First-principles data

HSE06 ΔSCF on r2SCAN+rVV10 geometries run on (101)-oriented α-cristobalite SiO2 with a single-silanol surface concentration of 4.9 × 10¹⁴ cm⁻², In atom (in CH4InO; bonded to O and C, and to 2 O of the surface) of the adsorbed product of the step O-InMe2* + H2O → O-InMe(OH)* + CH4 (earlier: InMe3 binds at O-H and loses Me as CH4), adsorbate coverage of 0.61 per nm² (remark: not checked against measurements; the product may have lower forms) finished: core-level In 3d5/2 binding-energy shift (relative to In bonded to 3 C in gaseous InMe3) = 0.65 eV